| Crystal | Symmetry | System | Functional | Remark | Result |
|---|---|---|---|---|---|
| Hf3Ti2Se9Te | P3m1 | Nb substituting for Hf (site 1 of 3), 1 in 9 | LDA | - | D(E) averaged from about 0.4 eV below to about 0.4 eV above E_F 0.343 states/eV per atom |
| AlB2-type vanadium diboride | - | Cl_B center, 1 in every 16 substituted | SCAN | - | D(E) averaged from about 0.4 eV below to about 0.4 eV above E_F 0.431 states/eV per atom |
| Ir2Co2PbGeO12 | P31m | - | GGA-PBEsol | - | D(E) averaged from about 0.4 eV below to about 0.4 eV above E_F 0.649 states/eV per atom; spin polarization P close to the Fermi level -13.91 %; maximum local spin moment 0.291 μ_B |
| Y6FeSb2 | P-62m | Sn_Sb center, doped with 25% tin | r²SCAN | - | D(E) averaged from about 0.4 eV below to about 0.4 eV above E_F 0.793 states/eV per atom; spin polarization P close to the Fermi level 1.01 %; net spin magnetic moment per cell 2.238 μ_B; maximum local spin moment 2.540 μ_B |
| Hf4AuZn3 | Pmm2 | - | MS1 | - | D(E) averaged from about 0.4 eV below to about 0.4 eV above E_F 0.863 states/eV per atom |
| ScTi2Ru3 | P4/mmm | Pt_Ru center (next to 6 Ru and 8 Ti), 1 in every 12 substituted | r²SCAN+rVV10 | - | D(E) averaged from about 0.4 eV below to about 0.4 eV above E_F 0.279 states/eV per atom |
| In5Sn3 | P4/mmm | V_In^{0} center (site 3 of 3), periodic cell with 32 atoms | GGA-PBEsol | doubtful | D(E) averaged from about 0.4 eV below to about 0.4 eV above E_F 0.473 states/eV per atom |
| Hf5Zr2N2 | C2/m | O_N center, 1 in every 8 substituted | vdW-DF2 | - | D(E) averaged from about 0.4 eV below to about 0.4 eV above E_F 0.865 states/eV per atom |
| ordered PtS0.25SeTe0.75 | P1 | - | rVV10 | - | D(E) averaged from about 0.4 eV below to about 0.4 eV above E_F 0.344 states/eV per atom |
| Sr2Ir3AgSn4 | P-4m2 | - | r²SCAN | - | D(E) averaged from about 0.4 eV below to about 0.4 eV above E_F 0.582 states/eV per atom |
| CeCo3B2 | P6/mmm | Ni_Co center, 1 in every 18 substituted | GGA-PBEsol | - | D(E) averaged from about 0.4 eV below to about 0.4 eV above E_F 0.789 states/eV per atom |
| CaPt4P2 | P4_2/mnm | Ca_Pt^{0} center, periodic cell with 28 atoms | r²SCAN | - | D(E) averaged from about 0.4 eV below to about 0.4 eV above E_F 0.401 states/eV per atom |
| CaFe4Al8 | I4/mmm | V_Al^{0} center (10-fold site), periodic cell with 26 atoms | HSE | - | D(E) averaged from about 0.4 eV below to about 0.4 eV above E_F 0.288 states/eV per atom; spin polarization P close to the Fermi level -20.28 %; net spin magnetic moment per cell 19.62 μ_B; maximum local spin moment 2.714 μ_B |
| FeBiO4 | Cmmm | - | LDA | - | D(E) averaged from about 0.4 eV below to about 0.4 eV above E_F 0.348 states/eV per atom; spin polarization P close to the Fermi level -1.28 %; maximum local spin moment 3.848 μ_B |
| CaMg2LaAg4 | R-3m | neutral Ag-on-Ca antisite, 32-atom cell | vdW-DF2 | - | D(E) averaged from about 0.4 eV below to about 0.4 eV above E_F 0.551 states/eV per atom |
| NbRh | P4/mmm | Pd_Rh center, doped with 25% palladium | HSE | - | D(E) averaged from about 0.4 eV below to about 0.4 eV above E_F 0.659 states/eV per atom |
| In8N3As5 | I-4m2 | Si_As center (site 1 of 2), 1 in every 10 substituted | r²SCAN+SOC | - | D(E) averaged from about 0.4 eV below to about 0.4 eV above E_F 0.200 states/eV per atom |
| Sc5Te3 | P6_3/mcm | Zr_Sc center (8-fold site), doped with 5% zirconium | r²SCAN+rVV10 | - | D(E) averaged from about 0.4 eV below to about 0.4 eV above E_F 0.784 states/eV per atom |
| InAl5N5As | P3m1 | C substituting for N (site 1 of 5), 1 in 15 | HSE | - | D(E) averaged from about 0.4 eV below to about 0.4 eV above E_F 0.048 states/eV per atom |
| Pt5SbSi | P4/mmm | - | r²SCAN | - | D(E) averaged from about 0.4 eV below to about 0.4 eV above E_F 0.412 states/eV per atom |
| Y4AuGaO | P2_1/m | Au_Ga^{0} center, periodic cell with 28 atoms | HSE | - | D(E) averaged from about 0.4 eV below to about 0.4 eV above E_F 0.387 states/eV per atom |
| Sc4RhPt2Pd | R-3m | - | r²SCAN | - | D(E) averaged from about 0.4 eV below to about 0.4 eV above E_F 0.559 states/eV per atom |
| Ga2Al3N3P2 | R3m | In_Al center (next to 1 N), 1 in every 12 substituted | GGA-PBEsol | - | D(E) averaged from about 0.4 eV below to about 0.4 eV above E_F 0.110 states/eV per atom |
| CaMg8 | I4/mmm | Cd_Mg center (next to 1 Ca and 11 Mg), 1 in every 24 substituted | optPBE-vdW | - | D(E) averaged from about 0.4 eV below to about 0.4 eV above E_F 0.488 states/eV per atom |